Simulation summary

Crystal, Space group, Functional, Ferromagnetic stabilization energy relative to the lowest competing magnetic order [meV per magnetic atom]
tetragonal Na2Fe2GeO6, P4_3, r2SCAN+U, -184